RPBE//rev-vdW-DF2 predicts that the reaction MoH2Cp2* → MoH2(cyclo[CCHCHCHCH])(Cp)* + H* on Si-terminated tetragonal MoSi2(112) precovered with 19.4 Mo per nm² (supercell area of 1.65 nm²) (remark: an adsorbate's ring lies on the surface, and has nearly left its metal; an adsorbed state may be short-lived) has a reaction barrier measured from the adsorbed reactant of 0.74 eV. r2SCAN+rVV10//rev-vdW-DF2 predicts that CH3CH(CH2)OH* → CH3C(CH2)OH* + H* on Pt(111) (remark: the same calculation in rev-vdW-DF2 missed its lab check) has a reaction barrier measured from the adsorbed reactant of 0.37 eV. optB88-vdW//rev-vdW-DF2 gives the reaction HMe-amd* → Me-amd* + H* on Al-terminated NiAl(100) (HMe-amd: N,N'-dimethylacetamidine, Me-amd: N,N'-dimethylacetamidinate) (remark: the same calculation in rev-vdW-DF2 missed its lab check) a reaction barrier measured from the adsorbed reactant of 1.04 eV and a transition-state energy referenced to the vapor-phase reactant of -2.25 eV. r2SCAN+rVV10//rev-vdW-DF2 gives CHOH* dissociation into CH* and OH* on the Hf/N-terminated HfN(100) surface (remark: the same calculation in rev-vdW-DF2 missed its lab check) a reaction barrier measured from the adsorbed reactant of 0.39 eV.